Formula  Space group  Case  Functional  TC (MFA, magnetic force theorem) [K]
La2Co15Br2  P-3, trigonal  transition: Curie  PBE force theorem, mean field  1449